| Crystal | Symmetry | Case | Functional | Remark | Result |
|---|---|---|---|---|---|
| BaHBr2 | P2/m | europium replacing barium (10-fold site), sublattice concentration 1/8 | PBEsol+SOC | - | net spin moment of the cell 6.963 μB; largest spin moment on one atom 6.672 μB; largest orbital moment on one atom, in size 0.018 μB |
| alpha-AgGaO2 | R-3m | W substituting for Ga, 1 in 7 | GGA-PBEsol | doubtful: the moment doesn't fit the electron count, so bands are partly filled on this k-mesh | net spin moment of the cell 1.673 μB; largest spin moment on one atom 1.013 μB |
| TaZrScO6 | P42nm | neutral vacant tantalum site, periodic cell with 36 atoms | LDA | - | net spin moment of the cell 5 μB; largest spin moment on one atom 1.023 μB |
| MoO3-II | P21/m | Ge substituting for Mo, 1 in 8 | LDA | - | net spin moment of the cell 2 μB; largest spin moment on one atom 1.103 μB |
| Zn2Sr2Sb2O | P63/mmc | boron replacing zinc, sublattice concentration 1/12 | r²SCAN | doubtful | net spin moment of the cell 0.306 μB; largest spin moment on one atom 0.009 μB |
| In2Si2O7 | C2/m | As substituting for O (site 3 of 3), 1 in 28 | r²SCAN+D3(BJ)-ATM | - | net spin moment of the cell 1 μB; largest spin moment on one atom 0.265 μB |
| Cd2Sr3P4 | C2/m | silicon replacing phosphorus (8-fold site), sublattice concentration 1/16 | HSE | doubtful | net spin moment of the cell 0.500 μB; largest spin moment on one atom 0.089 μB |
| AgCr4AlS8 | F-43m | neutral Ag interstitial, 28-atom cell | r²SCAN+rVV10 | not the ground state; doubtful: the moment doesn't fit the electron count, so bands are partly filled on this k-mesh | net spin moment of the cell 24.89 μB; largest spin moment on one atom 3.023 μB |
| Bi2Se3O10 | C2/c | antimony replacing selenium (3-fold site), sublattice concentration 1/6 | TASK | - | net spin moment of the cell 0.998 μB; largest spin moment on one atom 0.343 μB |
| wolframite-type nickel molybdate | P2/c | aluminum replacing nickel, sublattice concentration 1/4 | GGA-PBEsol | not the ground state | net spin moment of the cell 5 μB; largest spin moment on one atom 1.342 μB |
| delafossite copper aluminum oxide | R-3m | palladium replacing copper, sublattice concentration 1/16 | MS1 | - | net spin moment of the cell 1 μB; largest spin moment on one atom 0.382 μB |
| Pb3O4 | P42/mbc | Fe substituting for Pb (3-fold site), 1 in 12 | r²SCAN | - | net spin moment of the cell 4 μB; largest spin moment on one atom 3.337 μB |
| ordered AlTe0.5Se0.5 | P3m1 | germanium replacing aluminum (site 2 of 4), sublattice concentration 1/16 | mTASK | doubtful: the moment doesn't fit the electron count, so bands are partly filled on this k-mesh | net spin moment of the cell 0.786 μB; largest spin moment on one atom 0.195 μB |
| MgB2C2 | Pnnm | neutral carbon on the boron site, periodic cell with 60 atoms | MS1 | doubtful: the moment doesn't fit the electron count, so bands are partly filled on this k-mesh | net spin moment of the cell 0.805 μB; largest spin moment on one atom 0.169 μB |
| CdRaSbF | P4/nmm | neutral cadmium on the antimony site, periodic cell with 32 atoms | r²SCAN+rVV10 | doubtful | net spin moment of the cell 1 μB; largest spin moment on one atom 0.168 μB |
| melilite-type strontium zinc silicate | - | bismuth replacing silicon, sublattice concentration 1/8 | LDA | - | net spin moment of the cell 1 μB; largest spin moment on one atom 0.350 μB |
| YScInN3 | Imm2 | neutral In vacancy, 30-atom cell | GGA-PBEsol | doubtful: the moment doesn't fit the electron count, so bands are partly filled on this k-mesh | net spin moment of the cell 1.802 μB; largest spin moment on one atom 0.210 μB |
| Pd3CaS4 | Pm-3n | nitrogen replacing sulfur, sublattice concentration 1/16 | PBEsol+SOC | doubtful: the moment doesn't fit the electron count, so bands are partly filled on this k-mesh | net spin moment of the cell 0.862 μB; largest spin moment on one atom 0.376 μB; largest orbital moment on one atom, in size 0.004 μB |
| TaNa2CsS4 | I-42m | lead replacing sodium, sublattice concentration 1/8 | r²SCAN+rVV10 | - | net spin moment of the cell 1 μB; largest spin moment on one atom 0.294 μB |
| cubic antiperovskite SnCa3O | - | bismuth replacing tin, sublattice concentration 1/8 | vdW-DF-cx | doubtful | net spin moment of the cell 0.233 μB; largest spin moment on one atom 0.014 μB |
| GdAlO3 | R-3c | neutral Gd-on-Al antisite, 40-atom cell | r²SCAN | - | net spin moment of the cell 63 μB; largest spin moment on one atom 6.757 μB |
| Na2CsH3 | Immm | lead replacing sodium, sublattice concentration 1/18 | r²SCAN+rVV10 | - | net spin moment of the cell 1 μB; largest spin moment on one atom 0.070 μB |
| Sr2Sb | I4/mmm | lead replacing antimony, sublattice concentration 1/10 | LDA | doubtful | net spin moment of the cell 0.000 μB; largest spin moment on one atom 0.000 μB |
| SnZr3O8 | P-43m | gallium replacing tin, sublattice concentration 1/4 | r²SCAN+rVV10 | - | net spin moment of the cell 1 μB; largest spin moment on one atom 0.086 μB |
| NiTeO2 | P1 | neutral vacant nickel site (site 4 of 4), periodic cell with 32 atoms | GGA-PBEsol | doubtful: the moment doesn't fit the electron count, so bands are partly filled on this k-mesh | net spin moment of the cell 1.723 μB; largest spin moment on one atom 1.125 μB |
| rock-salt PbSe | Fm-3m | Ti substituting for Pb, 1 in 16 | r²SCAN+rVV10 | doubtful: the moment doesn't fit the electron count, so bands are partly filled on this k-mesh | net spin moment of the cell 1.477 μB; largest spin moment on one atom 1.298 μB |
| BiLi2CsBr6 | R-3 | nickel replacing lithium, sublattice concentration 1/6 | SOGGA | - | net spin moment of the cell 1 μB; largest spin moment on one atom 0.932 μB |
| double perovskite calcium orthotellurate | - | hydrogen replacing oxygen (site 2 of 3), sublattice concentration 1/24 | r²SCAN+D4 | - | net spin moment of the cell 1 μB; largest spin moment on one atom 0.141 μB |
| GaCd2LiS4 | I-42m | neutral vacant gallium site, periodic cell with 32 atoms | GAM | - | net spin moment of the cell 3 μB; largest spin moment on one atom 0.420 μB |
| gadolinium oxide | Ia-3 | vanadium replacing gadolinium (site 2 of 2), sublattice concentration 1/16 | r²SCAN | - | net spin moment of the cell 107 μB; largest spin moment on one atom 6.853 μB |
| HgInAsSe | R3m | Ti substituting for In, 1 in 7 | r²SCAN+D3(BJ) | - | net spin moment of the cell 0.926 μB; largest spin moment on one atom 0.749 μB |
| Al3Ga3PAs5 | Pm | neutral vacant gallium site (next to 3 As and 1 P), periodic cell with 24 atoms | LDA | doubtful | net spin moment of the cell 0.000 μB; largest spin moment on one atom 0.000 μB |